crystal & space group & system & method & remark & A$_{iso}$(¹⁷⁷Hf) [MHz] & axial hyperfine constant b of hafnium-177 with A∥ = a + 2b [MHz] \\
\hline
monoclinic HfO$_2$ & P2$_1$/c, monoclinic & Cu$_\text{i}$, charge +2, spin 1/2, about Ci symmetry, nucleus: Hf with 7 O at 2.04 to 2.20 Å, 2.96 Å from the atom with the most spin, mean of 2 alike & DD-PBE0 on HSE06 geometries & hardly checked against measurements for such a metal; the isotropic part lacks core polarization & -3.74 & 0.15 \\